First-principles data

## BaSrCa2Sb2O in I4mm, #107
r2SCAN and r2SCAN+rVV10 results
static dielectric constant: 17

## Gd3CuGeS7 in P63, #173, at a temperature of 300 K
r²SCAN results
frequency below which heat is carried (50%): 36 cm-1
frequency below which heat is carried (90%): 76 cm-1

## LaSnF7 in P21, #4
r²SCAN results
remark: signs depend on the cell's orientation
piezoelectric stress coefficient (e14): 0.03 C/m²
piezoelectric stress coefficient (e16): -0.11 C/m²
piezoelectric stress coefficient (e21): -0.21 C/m²
piezoelectric stress coefficient (e22): -0.32 C/m²
piezoelectric stress coefficient (e23): -0.13 C/m²
piezoelectric stress coefficient (e25): -0.04 C/m²

## BiCoIrO6 in P42nm, #102, at a temperature of 300 K
r2SCAN+U results
lattice thermal conductivity: 11 W/(m K)
isotopically pure lattice thermal conductivity: 11 W/(m K)
lattice thermal conductivity in 100 nm grains: 6.1 W/(m K)
lattice thermal diffusivity: 3.9 mm²/s
isochoric heat capacity: 2.72 MJ/(m³ K)
heat capacity weighted anharmonic linewidth percent of frequency: 1.3